DFT results

Formula, Symmetry, Method, BSE absorption cross-section at the first S K-edge peak [Mb]
trifluorosulfonium tetrafluoroborate, P-3, the Bethe-Salpeter equation for an X-ray absorption spectrum (on r²SCAN's bands), 1.51